Computed values

r²SCAN predicts that wurtzite CdS (P63mc) with Al on 6.25% of the Cd sites (1.2×10²¹ cm⁻³) (periodic array of neutral dopants, at the undoped r2SCAN+rVV10 lattice, site symmetry 3m) (remark: not checked against measurements) has a mean nearest-neighbor distance of Al of 2.301 Å, a shortest nearest-neighbor distance of Al of 2.290 Å, a longest nearest-neighbor distance of Al of 2.305 Å, a displacement of Al from the lattice site of 0.01 Å and a mean nearest-neighbor distance of the replaced atom in the undoped host of 2.534 Å.